hybrid DFT (HSE06) predicts that ordered Hg0.2Zn0.8S0.6Se0.4 (space group Imm2, No. 44) (-2.4% biaxial strain in the (100) plane) has a distance from Zn to its farthest first-shell neighbor of 2.444 Å and an ε_zz (z normal to the (100) plane) of 2.025 %.
DFT (r2SCAN) predicts that Sr4In2Zn6Sn3Ge5 (space group Fmm2) has a distance from Zn to its farthest first-shell neighbor of 2.852 Å.